Task: estimate the HSE06 on r2SCAN geometries result for cubic BN (F-43m) with Si on 1.56% of the N sites (1.3×10²¹ cm⁻³) (periodic array of neutral dopants, at the undoped r2SCAN lattice, site symmetry 3m, no spin-orbit coupling) (remark: not checked against measurements; another form is close in energy, and other methods may prefer it).
Answer: calculated E − E_VBM of the second-lowest minority-spin impurity band in the gap, band average 3.42 eV, calculated bottom of the second-lowest minority-spin impurity band in the forbidden gap, referenced to the valence band top 3.15 eV, calculated top of the second-lowest minority-spin impurity band in the band gap, measured from the valence-band maximum 3.64 eV, filling fraction of the second-lowest in-gap impurity band in the minority-spin channel 0.0 %, silicon fraction of the 2nd-lowest minority-spin impurity band in the gap 28 % and projected weight on the silicon dopant's neighbours of the second-lowest minority-spin impurity band in the band gap 34 %